Calculated properties

FeAlSi (I4mm, #107), Ni_Al defect, substitution level 1/9 by DFT-HSE06 → DOS within ~0.4 eV of E_F 0.081 states/eV per atom, near-E_F spin polarization 61.09 %, total spin magnetic moment of the cell 8 Bohr magnetons, largest atomic spin magnetic moment 1.381 Bohr magnetons